First-principles data

formula; space group; method; bulk over shear modulus; longitudinal sound speed [km/s]; transverse sound speed [km/s]; mean sound speed [km/s]; Debye temperature [K]; minimum lattice thermal conductivity [W/(m K)]
Ca2TeSe; R-3m; r²SCAN+rVV10; 1.48; 4.65; 2.77; 3.07; 298; 0.60